Simulation summary

baddeleyite-type hafnium dioxide, (Ti_{Hf} + Nᵢ) complex, charge +1; r2SCAN; Bader charge of Hf (one atom 3.6 Å from the defect's centre): 2.66 e; Bader charge of O (one atom 3.7 Å from the defect's centre): -1.35 e; Bader charge of O (one atom 5.4 Å from the defect's centre): -1.34 e
ZrSiO₄ (zirconium orthosilicate) (I4₁/amd, No. 141), (P_{Si} + Y_{Zr}) complex, charge 0; r2SCAN; Bader charge of Zr (one atom 4.5 Å from the defect's centre): 2.75 e; Bader charge of O (mean over 2 atoms 4.6 Å from the defect's centre): -1.48 e
elementary step CH₃CHC* + * → CH₂CHC* + H* on Ir(100); RPBE//rev-vdW-DF2 (remark: not checked against measurements); reaction energy (each species adsorbed separately): -0.02 eV
CuCl(110), ligand transfer Cl* + Hdmae → dmae* + HCl (dmae = 2-dimethylaminoethoxide), which hands dmae to a top Cu atom (originally bonded to 3 Cl), 1.60 nm² cell; rev-vdW-DF2//r2SCAN+rVV10 (remark: r2SCAN+rVV10 missed its lab check on barriers; a bond has opened before the start, over an unknown barrier; a lower path may exist; other bonds change too; the product has a lower form; the saddle may be that of another motion; the whole slab distorted, so it may not be the real surface); overall barrier (largest rise from any state to a later one, desorption included): 1.98 eV
the reaction CH3NH* → CH2NH* + H* on Al-terminated Ni2Al3(10-11); RPBE//rev-vdW-DF2 (remark: not checked against measurements); reaction energy (each species adsorbed separately): 0.16 eV
fluorinated α-Al2O3(0001), with 10.2 F per nm², ligand transfer F* + In(CH3)3 → CH3* + InF(CH3)2, which hands CH3 to a top Al atom (originally bonded to 2 O and 2 F), 1.37 nm² cell; HSE06-D3(BJ)//r2SCAN+rVV10 (remark: not checked against measurements; the starting site has a lower form); adsorption energy before reaction (negative if bound): -1.34 eV; reaction energy (from the separated reactants to the separated products): 0.35 eV; reaction energy (from the separated reactants to the adsorbed products, before desorption): -1.43 eV; desorption energy of the gaseous product: 1.79 eV
1T-hafnium disulphide (P3̄m1, No. 164), Bi_{S}; r2SCAN+rVV10; Bader charge of the Bi atom (defect charge +5): 1.43 e; Bader charge of the Bi atom (defect charge +4): 1.17 e; Bader charge of the Bi atom (defect charge +3): 0.85 e; Bader charge of the Bi atom (defect charge +1): -0.03 e; Bader charge of the Bi atom (defect charge 0): -0.37 e; Bader charge of the Bi atom (defect charge -1): -0.69 e
elementary step RhCl(PF₃)₂* → Rh(PF₃)₂* + Cl* on CO-covered Rh(211) with 7.3 preadsorbed CO per nm², 1.78 nm² cell; rev-vdW-DF2 (remark: this method missed its lab check on clean surfaces' barriers; the clean surface's value is doubtful); energy of the transition state less that on the clean surface, both relative to the gas: 1.16 eV
Sn(NMe2)4 adsorbed on Ge(100)-(2×1), with one H on each dimer atom, coverage 0.78 per nm², intact; RPBE-D3//r2SCAN+rVV10 (remark: not checked against measurements; at best metastable, as a reacted form is lower in r2SCAN+rVV10); adsorption energy (negative if bound): -0.63 eV
beta-gallia (C2/m, No. 12), Mn_{Ga}, charge -1, spin 5/2, on the Ga site with 6 O at a mean 2.00 Å, about Cs symmetry, nucleus: O with 2 Ga at 1.80 to 1.89 Å and 1 Mn at 2.09 Å, 2.09 Å from the atom with the most spin, mean of 2 alike; r2SCAN on HSE06 geometries; quadrupole coupling eQVzz/h of ¹⁷O: -4.63 MHz; net spin on the atom (in its Voronoi cell): 0.066 electrons
oxidation by aqueous ClO⁻ of the Si-Si bond at a (100)-like SiF₂-Si edge site of the H-terminated Si10 cage model of silicon, 3 further explicit waters, etchant at 1 mol/L, one-step oxidation; LC-ωPBE-D3(BJ)/SMD//B3LYP-D4 (remark: this method missed its lab check); Gibbs energy of the reactant complex relative to the separated reactants (25 °C): 39.3 kJ/mol; Gibbs energy of the product complex relative to the separated reactants (25 °C): -455.5 kJ/mol
α-cristobalite SiO₂(101) with 4.9 single Si-OH groups per nm², reaction O-WCl4* + H2O + H2O → O-WCl3(OH)* + HCl + H2O (co-reactant's ligand exchange; following O-H* + WCl5 → O-WCl4* + HCl; the grafted W is bonded to one O and one OH of the surface), 1.63 nm² cell; RPBE//r2SCAN+rVV10 (remark: r2SCAN+rVV10 missed its lab check on barriers; a higher saddle may lie on the way; a lower path may exist; the saddle may be that of another motion); activation barrier (from the adsorbed state): 1.29 eV; transition-state energy (relative to the separated reactants): -0.14 eV; reverse barrier (from an intermediate): 0.83 eV; overall barrier (largest rise from any state to a later one, desorption included): 1.31 eV